## BH on Ru(0001), 1.02 nm² surface supercell
optB88-vdW//rev-vdW-DF2 results
mean energy of formation per adsorbate from BH$_{3}$(g) and H$_{2}$(g) at 1.0 per nm²: -1.60 eV
mean energy of formation per adsorbate from BH$_{3}$(g) and H$_{2}$(g) at 5.9 per nm²: -1.90 eV
mean energy of formation per adsorbate from BH$_{3}$(g) and H$_{2}$(g) at 11.8 per nm²: -1.76 eV
mean energy of formation per adsorbate from BH$_{3}$(g) and H$_{2}$(g) at 15.7 per nm²: -1.68 eV
mean energy of formation per adsorbate from BH$_{3}$(g) and H$_{2}$(g) at 16.7 per nm²: -1.64 eV
mean energy of formation per adsorbate from BH$_{3}$(g) and H$_{2}$(g) at 17.7 per nm²: -1.61 eV